Computed values

| Crystal | System | Method | Remark | Calculated band gap Eg (counting any defect levels) [eV] |
|---|---|---|---|---|
| monoclinic (P21/c) HfO2 where Sc occupies 6.25% of the cation sites and F occupies 3.12% of the anion sites | zero stress, one Hf30Sc2O62F2 special quasirandom structure (SQS) | HSE06 on r2SCAN+rVV10 geometries | not checked against measurements | 5.75 |